Calculated properties

1. ordered MgSiAs0.5P1.5 (C2), silicon monovacancy: r²SCAN with HSE06 band edges (remark: further charges may be stable) emission width at 300 K (electron capture at charge +1) 0.44 eV
2. SnHfS3 (Pnma), sulfur self-interstitial, under the most favorable growth conditions for the defect: r²SCAN+rVV10 with HSE06 band edges (remark: further charges may be stable) formation energy with Fermi level in mid gap 1.89 eV
3. Ag0.5Cu0.5AlTe2 (I-42d), random solid solution: r²SCAN+rVV10 mean nearest neighbour distances (Cu–Te) 2.58 Å, mean nearest neighbour distances (Ag–Te) 2.76 Å
4. monoclinic ZrO2, pair made of gallium incorporated on the zirconium sublattice and carbon incorporated on the oxygen sublattice: r²SCAN transition level above valence band (+3/+2) 2.30 eV, transition level above valence band (+2/+1) 2.44 eV, transition level above valence band (+1/-3) 2.68 eV
5. L12 ScIr3 (Pm-3m), (110) surface, ending in 2 Ir over ScIr: r²SCAN work function 4.77 eV
6. Fe4MnB2P (I4/mcm), (101) facet, terminated by P over Fe and, on the other side, terminated by Fe over B: r²SCAN mean surface energy 2.39 J/m², mean tensile surface stress averaged over directions 1.9 N/m
7. Ca5SeS4 (C2/m), N on Se's site: r²SCAN with HSE06 band edges unpaired electrons (charge +1) 2, unpaired electrons (charge 0) 1, unpaired electrons (charge -1) 0.00
8. ordered W0.5Mo0.5S2 (P-6m2), rhenium incorporated on the molybdenum sublattice, under the most favorable growth conditions for the defect: r²SCAN+rVV10 with HSE06 band edges formation energy with Fermi level at valence band top (charge +1) 0.11 eV, formation energy with Fermi level at valence band top (charge 0) 1.02 eV, formation energy with Fermi level at valence band top (charge -1) 2.48 eV